Calculated properties

Compound  Space group  Functional  net magnetic moment μ [μB/atom]
Ag5Ti  Cmmm  r²SCAN  0.27